First-principles data

Within DFT-HSE06, Al on Mg's site next to a vacancy of Mg in MgO (Fm-3m) (charge 0, spin 1/2, about Cs symmetry, nucleus: Mg with 6 O at 2.04 to 2.14 Å, 2.14 Å from the atom with the most spin, mean of 2 alike) (remark: HSE06, which gave the structure, may spread the hole too far; its structure isn't quite that of the measured centre) is found to have a quadrupole coupling eQVzz/h of ²⁵Mg of -3.45 MHz, a field-gradient asymmetry η of 0.79, a net spin on the atom (in its Voronoi cell) of -0.005 electrons, a net s spin on the atom (in its PAW sphere) of -0.001 electrons, a net p spin on the atom (in its PAW sphere) of -0.001 electrons and a net d spin on the atom (in its PAW sphere) of -0.001 electrons.